Simulation summary

1. SrCaPd2CuGe3 (P1, triclinic), under uniaxial strain of +2% in the [001] direction: MACE-MPA-0 (machine-learned potential) E_strain 1.871 meV/atom, uniaxial stress (+ tensile, − compressive) 1.452 GPa
2. In2Ga2AsSb3 (R-3m, rhombohedral), under uniaxial strain of -2.25% in the [0001] direction: r²SCAN+SOC E_strain 1.216 meV/atom, uniaxial stress (+ tensile, − compressive) -0.678 GPa
3. Ag2In2GaSn3 (C222, orthorhombic), under biaxial strain of -1% in the (100) plane: r2SCAN meta-GGA (remark: doubtful: the k-mesh, or the interpolation on it, may be too coarse) E_strain 0.632 meV/atom, mean in-plane stress σ_∥ (positive = tensile) -0.307 GPa
4. anti-CdCl2-type Y2C, under biaxial strain of -0.75% in the (10-10) plane: SevenNet-l3i5 (machine-learned potential) E_strain 1.049 meV/atom, mean in-plane stress σ_∥ (positive = tensile) -0.981 GPa
5. CsScH2P2O8 (P21/c), +4.5% uniaxial strain along [100], other dimensions held: r2SCAN meta-GGA E_strain 8.452 meV/atom, uniaxial stress (+ tensile, − compressive) 4.611 GPa
6. Ni5Cu (P-6m2, hexagonal), under biaxial strain of +0.75% in the (0001) plane: SevenNet-l3i5 (machine-learned potential) E_strain 1.329 meV/atom, mean in-plane stress σ_∥ (positive = tensile) 2.560 GPa
7. NbAu (P4/mmm, tetragonal), under biaxial strain of -1% in the (001) plane: HISS (remark: doubtful) E_strain 3.660 meV/atom
8. TaNbAsP (Cm, monoclinic), +4.5% shear deformation between [100] and [010]: DFT (PBEsol) E_strain 11.10 meV/atom, shear stress 5.052 GPa
9. Ba3Ag2Sb4 (C2/m), +3% shear strain between [001] and [010]: DFT (PBEsol) E_strain 0.872 meV/atom, shear stress 0.375 GPa
10. HfTiVTe6 (P3m1, trigonal), +1.6% biaxial strain parallel to (0001), zero out-of-plane strain: r²SCAN+D3(BJ) E_strain 3.606 meV/atom, mean in-plane stress σ_∥ (positive = tensile) 1.347 GPa
11. Ti2SnPtS8 (P3m1, trigonal), under biaxial strain of -0.8% in the (0001) plane: GFN1-xTB (tight binding) (remark: doubtful: it relaxed to a cell whose proportions differ from the given one's by over 8%) E_strain 0.805 meV/atom, mean in-plane stress σ_∥ (positive = tensile) -0.962 GPa
12. AgHF2 (P63/mmc, hexagonal), under biaxial strain of +2.4% in the (0001) plane: DFT (PBEsol) E_strain 0.675 meV/atom, mean in-plane stress σ_∥ (positive = tensile) 0.568 GPa